Simulation summary

r2SCAN+rVV10 run on Br2 Cs2 I2 Yb1 (space group Cmmm, #65), (131) slab (remark: may be polar) finished: E_surf = 0.36 J/m^2